Computed values

We ran RPBE on In2 cluster on Cu(111) (lowest form found, unreacted with the surface) (remark: the same calculation in r2SCAN+rVV10 missed its lab check) and found that its binding energy per atom relative to isolated adatoms (positive = bound) is -0.03 eV, its detachment energy of one atom to an isolated adatom is -0.06 eV and its cluster binding energy per atom with respect to atoms in vacuum (> 0 if bound) is 2.14 eV.